At the PBE0-D3(BJ)//ωB97X-D3(BJ) level, the gas-phase dissociative electron attachment e⁻ + WF4Cl2 → WF4Cl + Cl⁻ (remark: not checked against measurements) shows a thermochemical reaction threshold ΔE(0 K) of -0.56 eV.
At the PBE0-D3(BJ)//ωB97X-D3(BJ) level, the gas-phase ion-pair formation e⁻ + GaCpMe2 → GaCpMe⁺ + CH3⁻ + e⁻ (remark: not checked against measurements) shows a thermochemical reaction threshold ΔE(0 K) of 8.47 eV.
According to ωB97M-V//ωB97X-D3(BJ), the gas-phase dissociative ionization e⁻ + nPr → C3H6 + H⁺ + 2 e⁻ (parent molecule: propyl radical) (remark: not checked against measurements) has a thermochemical reaction threshold ΔE(0 K) of 14.84 eV.
According to r²SCAN-D4//ωB97X-D3(BJ), the gas-phase dissociative ionization e⁻ + BMe(NH2)2 → BMe(NH2)⁺ + NH2 + 2 e⁻ (remark: not checked against measurements) has a thermochemical reaction threshold ΔE(0 K) of 11.33 eV.
According to CCSD(T)//ωB97X-D3(BJ), the gas-phase dissociative electron attachment e⁻ + TeMe(CF3) → TeMe⁻ + CF3 (remark: not checked against measurements) has a thermochemical reaction threshold ΔE(0 K) of 0.57 eV.
At the PBE0-D3(BJ)//ωB97X-D3(BJ) level, the gas-phase dissociative electron attachment e⁻ + CCl2Br2 → CClBr2⁻ + Cl (remark: not checked against measurements) shows a thermochemical reaction threshold ΔE(0 K) of 0.73 eV.
At the r²SCAN-D4//ωB97X-D3(BJ) level, dissociative electron capture by gaseous SiHF$_{3}$ to give SiF$_{3}$ + H⁻ (remark: not checked against measurements) shows a thermochemical reaction threshold ΔE(0 K) of 3.36 eV.
According to PBE0-D3(BJ)//ωB97X-D3(BJ), dissociative electron capture by gaseous Se(SH)$_{2}$ to form the Se(SH)⁻ anion and neutral SH (remark: not checked against measurements) has a thermochemical reaction threshold ΔE(0 K) of 0.33 eV.
At the ωB97M-V//ωB97X-D3(BJ) level, the gas-phase dissociative ionization e⁻ + HNsBu2 → CH3CHNHCH(CH3)CH2CH3⁺ + C2H5 + 2 e⁻ (parent molecule: di-sec-butylamine) shows a thermochemical reaction threshold ΔE(0 K) of 8.38 eV.
At the ωB97M-V//ωB97X-D3(BJ) level, dissociative electron attachment to gas-phase Mg(OH) giving OH⁻ and Mg (remark: not checked against measurements) shows a thermochemical reaction threshold ΔE(0 K) of 1.14 eV.
At the B2GP-PLYP-D3(BJ)//ωB97X-D3(BJ) level, the electron-impact fragmentation of SiBrI$_{3}$ gas into the cation SiI$_{3}$⁺ and the atomic anion Br⁻ (remark: not checked against measurements) shows a thermochemical reaction threshold ΔE(0 K) of 7.46 eV.
At the CCSD(T)//ωB97X-D3(BJ) level, the gas-phase dissociative electron attachment e⁻ + RhF2Cl → RhFCl⁻ + F (remark: not checked against measurements) shows a thermochemical reaction threshold ΔE(0 K) of -0.11 eV.